Calculated properties

We ran TASK on r²SCAN geometries on wurtzite CdSe (P63mc) with In on 6.25% of the Cd sites (1.1×10²¹ cm⁻³) (periodic array of neutral dopants, at the undoped r2SCAN+rVV10 lattice, no spin-orbit coupling) (remark: the same calculation in HSE06 missed its lab check) and found that its increase in the optical gap ΔE_g,opt (undoped host, rigid bands, equal electron density) is 1.403 eV, its optical mass m_opt of the unperturbed host bands filled to the same electron concentration is 0.474 m0 and its bare plasma energy for the same number of electrons in the rigid bands of the undoped host is 1.79 eV. When InGaZnO4 (space group R3m) with 4% Ge substitution on the Zn sublattice (4.9×10²⁰ cm⁻³) (host crystal with unmixed Ga and Zn layers at its undoped r2SCAN lattice constants, regularly spaced neutral dopants, without spin-orbit effects) is calculated with DFT-r2SCAN (remark: the same calculation in HSE06 missed its lab check), the increase in the optical gap ΔE_g,opt (undoped host, rigid bands, equal electron density) is 1.141 eV, the optical mass m_opt of the unperturbed host bands filled to the same electron concentration is 0.415 m0 and the bare plasma energy for the same number of electrons in the rigid bands of the undoped host is 1.81 eV. We ran DFT-r2SCAN on ZnO (space group P63mc) with 1.39% Lu occupancy of the Zn sites (5.9×10²⁰ Lu atoms per cm³) (neutral dopants arranged periodically, fixed undoped r2SCAN cell, without spin-orbit interaction) (remark: the same calculation in HSE06 missed its lab check) and found that its increase in the optical gap ΔE_g,opt (undoped host, rigid bands, equal electron density) is 0.956 eV, its optical mass m_opt of the unperturbed host bands filled to the same electron concentration is 0.395 m0 and its bare plasma energy for the same number of electrons in the rigid bands of the undoped host is 1.43 eV. We ran TASK on r²SCAN geometries on magnesium-doped germanium (Fd-3m) with a substitutional dopant concentration of 3.4×10²⁰ cm⁻³ (0.781 at.%) (neutral dopants on a regular lattice, r2SCAN cell of the dopant-free crystal, SOC off, L valley used for the CBM) (remark: the same calculation in HSE06 missed its lab check; the band is ill-defined at some k-points) and found that its optical band gap widening is 0.481 eV. We ran DFT-r2SCAN on MgZnO2 (Pmc21) with Nb replacing 12.5% of the Mg atoms, i.e. 2.6×10²¹ Nb atoms per cm³ (neutral dopants arranged periodically in an ordered alloy, fixed undoped r2SCAN cell, without spin-orbit interaction) (remark: the same calculation in HSE06 missed its lab check) and found that its increase in the optical gap ΔE_g,opt (undoped host, rigid bands, equal electron density) is 1.588 eV, its optical mass m_opt of the unperturbed host bands filled to the same electron concentration is 0.601 m0 and its bare plasma energy for the same number of electrons in the rigid bands of the undoped host is 2.46 eV. We ran TASK on r²SCAN geometries on In2O3:Ge (Ia-3, [Ge] = 4.8×10²⁰ cm⁻³, 1.56% of In sites) (periodic supercell, dopant charge state q = 0, site next to 6 O, undoped r2SCAN cell parameters, site point group -3, SOC not included) (remark: the same calculation in HSE06 missed its lab check; another form is close in energy, and other methods may prefer it) and found that its increase in the optical gap ΔE_g,opt (undoped host, rigid bands, equal electron density) is 0.768 eV, its optical mass m_opt of the unperturbed host bands filled to the same electron concentration is 0.345 m0 and its bare plasma energy for the same number of electrons in the rigid bands of the undoped host is 1.38 eV.